Computed values

r2SCAN+rVV10 predicts that trigonal Sr(SH)₂ (P3̄m1, #164) has a distance between the nearest hydrogen and sulfur atoms of 1.34 angstrom and a distance between the nearest strontium and sulfur atoms of 3.00 angstrom.
r2SCAN+rVV10 gives rhombohedral LaSAt (R3̄m, #166) a distance between the nearest lanthanum and sulfur atoms of 2.83 angstrom and a distance between the nearest lanthanum and astatine atoms of 3.47 angstrom.
r2SCAN predicts that rhombohedral silicon oxide phosphate (R3̄, #148) has a distance between the nearest phosphorus and oxygen atoms of 1.51 angstrom and a distance between the nearest silicon and oxygen atoms of 1.59 angstrom.
r2SCAN+U predicts that rhombohedral Ba₆Ni₅O₁₅ (R32, #155) has a distance between the nearest nickel and oxygen atoms of 1.83 angstrom and a distance between the nearest barium and oxygen atoms of 2.57 angstrom.
r2SCAN+rVV10 predicts that monoclinic HfTeSe (C2/m, #12) has a distance between the nearest hafnium and selenium atoms of 2.66 angstrom and a distance between the nearest hafnium and tellurium atoms of 2.89 angstrom.
r2SCAN+U+rVV10 gives rhombohedral Ca₃MnCl₈ (R3̄m, #166) a distance between the nearest manganese and chlorine atoms of 2.58 angstrom and a distance between the nearest calcium and chlorine atoms of 2.70 angstrom.
r2SCAN predicts that rhombohedral Pd₃Te₂ (R32, #155) has a distance between the nearest palladium and tellurium atoms of 2.68 angstrom.
r2SCAN gives Fe2P-type Mn2P (P-62m) a distance between the nearest manganese and phosphorus atoms of 2.32 angstrom.
r2SCAN+rVV10 gives monoclinic PtTiSe₄ (P2/m, #10) a distance between the nearest platinum and selenium atoms of 2.52 angstrom and a distance between the nearest titanium and selenium atoms of 2.55 angstrom.
r2SCAN+rVV10 gives tetragonal BaSrGa (I4mm, #107) a distance between the nearest strontium and gallium atoms of 3.31 angstrom and a distance between the nearest barium and gallium atoms of 3.48 angstrom.
r2SCAN+rVV10 predicts that monoclinic ordered AgInTe₀.₅Se₁.₅ (C2, #5) has a distance between the nearest indium and selenium atoms of 2.60 angstrom, a distance between the nearest silver and selenium atoms of 2.64 angstrom and a distance between the nearest silver and tellurium atoms of 2.77 angstrom.
r2SCAN gives Cu3PO4 (P-3m1) a distance between the nearest phosphorus and oxygen atoms of 1.54 angstrom and a distance between the nearest copper and oxygen atoms of 1.97 angstrom.
r2SCAN gives Ca4Ti4O11 (P1) a distance between the nearest titanium and oxygen atoms of 1.88 angstrom and a distance between the nearest calcium and oxygen atoms of 2.32 angstrom.
r2SCAN predicts that orthorhombic YZr₃N₄ (Cmmm, #65) has a distance between the nearest zirconium and nitrogen atoms of 2.27 angstrom and a distance between the nearest yttrium and nitrogen atoms of 2.38 angstrom.
r2SCAN+rVV10 gives monoclinic Ta₂PdTe₆ (C2/m, #12) a distance between the nearest palladium and tellurium atoms of 2.62 angstrom and a distance between the nearest tantalum and tellurium atoms of 2.80 angstrom.
r2SCAN predicts that stumpflite (PtSb) has a nearest-neighbour Pt–Pt distance of 2.76 angstrom and a distance between the nearest platinum and antimony atoms of 2.78 angstrom.
r2SCAN predicts that trigonal NiIr₂F₉ (P321, #150) has a distance between the nearest iridium and fluorine atoms of 1.94 angstrom and a distance between the nearest nickel and fluorine atoms of 2.02 angstrom.
r2SCAN+rVV10 predicts that triclinic C₇H₉N₂NaO₆ (P1̄, #2) has a nearest-neighbour C–C distance of 1.38 angstrom and a distance between the nearest sodium and oxygen atoms of 2.36 angstrom.
r2SCAN predicts that Hf7ZrO16 (I-4m2) has a distance between the nearest hafnium and oxygen atoms of 2.05 angstrom and a distance between the nearest zirconium and oxygen atoms of 2.07 angstrom.
r2SCAN+rVV10 predicts that orthorhombic K₇O₂I₃ (Cmmm, #65) has a distance between the nearest potassium and oxygen atoms of 2.52 angstrom and a distance between the nearest potassium and iodine atoms of 3.60 angstrom.
r2SCAN+rVV10 predicts that rhombohedral Ba₂AgAl (R3m, #160) has a distance between the nearest silver and aluminum atoms of 2.75 angstrom, a distance between the nearest barium and silver atoms of 3.48 angstrom and a distance between the nearest barium and aluminum atoms of 3.48 angstrom.
r2SCAN+rVV10 gives BaMnBiF (P4/nmm) a distance between the nearest barium and fluorine atoms of 2.66 angstrom and a distance between the nearest manganese and bismuth atoms of 2.83 angstrom.
r2SCAN+U+rVV10 gives trigonal Fe₂PdBr₆Cl₂ (P3̄, #147) a distance between the nearest iron and chlorine atoms of 2.14 angstrom, a distance between the nearest iron and bromine atoms of 2.38 angstrom and a distance between the nearest palladium and bromine atoms of 2.62 angstrom.
r2SCAN+rVV10 gives monoclinic C₂H₆Ag₂N₁₂ (C2/c, #15) a distance between the nearest nitrogen and hydrogen atoms of 1.02 angstrom, a nearest-neighbour N–N distance of 1.28 angstrom, a distance between the nearest carbon and nitrogen atoms of 1.34 angstrom and a distance between the nearest silver and nitrogen atoms of 2.23 angstrom.
r2SCAN gives monoclinic tellurium pentoxide (P2₁, #4) a distance between the nearest tellurium and oxygen atoms of 1.86 angstrom.
r2SCAN gives triclinic SrWON₂ (P1, #1) a distance between the nearest tungsten and nitrogen atoms of 1.77 angstrom, a distance between the nearest tungsten and oxygen atoms of 1.93 angstrom and a distance between the nearest strontium and oxygen atoms of 2.54 angstrom.
r2SCAN gives tetragonal HoPd₂Ge₂ (I4/mmm, #139) a nearest-neighbour Ge–Ge distance of 2.40 angstrom, a distance between the nearest palladium and germanium atoms of 2.49 angstrom and a distance between the nearest holmium and germanium atoms of 3.21 angstrom.
r2SCAN gives monoclinic Y₅S₇ (C2/m, #12) a distance between the nearest yttrium and sulfur atoms of 2.68 angstrom.
r2SCAN+U predicts that tetragonal Ba₃CrO₅ (I4/mcm, #140) has a distance between the nearest chromium and oxygen atoms of 1.77 angstrom and a distance between the nearest barium and oxygen atoms of 2.65 angstrom.
r2SCAN+rVV10 gives triclinic C₅H₈NO₈PSr₂ (P1̄, #2) a distance between the nearest oxygen and hydrogen atoms of 0.97 angstrom, a distance between the nearest carbon and hydrogen atoms of 1.09 angstrom, a distance between the nearest carbon and oxygen atoms of 1.25 angstrom, a distance between the nearest carbon and nitrogen atoms of 1.46 angstrom, a distance between the nearest phosphorus and oxygen atoms of 1.52 angstrom and a distance between the nearest strontium and oxygen atoms of 2.47 angstrom.
r2SCAN+rVV10 predicts that Bi4Se2S (R-3m) has a distance between the nearest bismuth and selenium atoms of 2.88 angstrom, a distance between the nearest bismuth and sulfur atoms of 2.99 angstrom and a nearest-neighbour Bi–Bi distance of 3.00 angstrom.
r2SCAN+rVV10 gives MgGeS3 (P21/c) a distance between the nearest germanium and sulfur atoms of 2.21 angstrom and a distance between the nearest magnesium and sulfur atoms of 2.49 angstrom.